When sulfur on a lattice site complexed with a monovacancy in Ge (at the measured lattice, charge 0, atom: Ge with 1 S at 2.42 Å and 3 Ge at 2.45 to 2.48 Å, 2.4 Å from the defect) is calculated with DFT-r2SCAN (remark: the ground state's spin is unsure), the Bader charge of Ge (ground state) is 0.25 e and the change in the Bader charge of Ge (from the perfect crystal) is 0.25 e.